First-principles data

crystal; method; remark; result
film of cubic FeCo(110) on fluorite CaF2(110); r2SCAN+rVV10 with HSE06 band edges; this method failed a lab check: a barrier's change between two metals on one substrate; "n-type barrier height 3.36 eV; p-type barrier height 6.13 eV"
P63/mmc TaS2(0001) on Pnma NiSi(111); r2SCAN+rVV10; -; "work of separation (WoS) 1.73 J m-2; shortest nearest-neighbour distance across the interface 2.09 Å; contact potential difference 1.58 eV"
1L-Mo0.5W0.5Se2/1L-PtTe2; r2SCAN+rVV10 with HSE06 band edges; this method failed a lab check: barrier for holes; valence band step from Mo0.5W0.5Se2 to PtTe2 0.890 eV
P63/mmc MoS2(0001) on R-3 Y6WO12(11-20); r2SCAN+rVV10; -; "work of separation (WoS) 0.457 J m-2; shortest nearest-neighbour distance across the interface 2.93 Å; interface dipole Δ 0.537 eV"